formula; symmetry; measured; theory; birefringence; refractive index
BeLiF3; R3c, No. 161; BeLiF3 (phase not stated): refractive index 1.35; r²SCAN, of the electrons alone, at long wavelengths; 0.015; 1.289
AlNa2BS4; C2/c, No. 15; -; r²SCAN, of the electrons alone, at long wavelengths; 0.081; 2.045
IBr; Cmcm, No. 63; -; r²SCAN, of the electrons alone; 1.433; 2.434
TlAgSe; P4/nmm; -; r²SCAN, of the electrons alone, at long wavelengths; 0.405; 3.568
MoLa2O6; I-42m, No. 121; -; r²SCAN, of the electrons alone; 0.001; 1.971
Hg2Si2O5; C2; -; HSE06, of the electrons alone, at long wavelengths; 0.361; 1.694
Cd2At2I2O12; P21, No. 4; -; r²SCAN, of the electrons alone, at long wavelengths; 0.044; 2.141
TlRb3Cl4; P4/mmm, No. 123; -; r²SCAN, of the electrons alone, at long wavelengths; 0.020; 1.755
Al2ZnSiP4; P-42m, No. 111; -; r²SCAN, of the electrons alone, at long wavelengths; 0.040; 2.875
beta-ZrNBr; -; -; r²SCAN, of the electrons alone, at long wavelengths; 0.337; 2.377
Pb3KSbTe5; C2/m, No. 12; -; r²SCAN, of the electrons alone; 0.767; 4.181
BiPbO2Cl; Cmcm, No. 63; -; HSE06, of the electrons alone, at long wavelengths; 0.117; 2.217
TlI; Cmcm; refractive index 2.78 (at 550 nm); r²SCAN, of the electrons alone; 0.116; 2.527
Li3ClF6; Cmmm, No. 65; -; HSE06, of the electrons alone, at long wavelengths; 0.220; 1.450
MoO3·H2O; P21/c, No. 14; -; r²SCAN, of the electrons alone, at long wavelengths; 0.475; 2.105
demicheleite-(Br) (BiSBr); Pnma, No. 62; -; r²SCAN, of the electrons alone; 0.502; 2.706